Computed values

| formula | space group | case | method | remark | result |
|---|---|---|---|---|---|
| low quartz (silicon(IV) oxide) | - | Al_Si center, charge 0, spin 1/2, about C1 symmetry, nucleus: O with 1 Si at 1.59 Å and 1 Al at 1.69 Å, 2.76 Å from the atom with the most spin | HSE06 | HSE06, which gave the structure, may spread the hole too far | isotropic ¹⁷O hyperfine coupling a -3.02 MHz; axial ¹⁷O hyperfine coupling b (A∥ = a + 2b) -9.13 MHz; quadrupole coupling eQVzz/h of ¹⁷O -3.44 MHz; field-gradient asymmetry η 0.56; net spin on the atom (in its Voronoi cell) 0.052 electrons; net s spin on the atom (in its PAW sphere) 0.001 electrons |
| monoclinic HfO2 | P21/c | Al on Hf's site next to interstitial F, charge -1, spin 1/2, about C1 symmetry, nucleus: O with 3 Hf at 2.06 to 2.13 Å, 2.49 Å from the atom with the most spin | DD-PBE0 on HSE06 geometries | this charge is never the stable one | isotropic ¹⁷O hyperfine coupling a -6.31 MHz; axial ¹⁷O hyperfine coupling b (A∥ = a + 2b) -6.19 MHz; net spin on the atom (in its Voronoi cell) 0.034 electrons |